DFT results

Crystal, Space group, Method, Shortest Zn–O distance [Å], Shortest Pt–O distance [Å]
Zn2PtO4, Imma, r2SCAN meta-GGA, 1.94, 2.02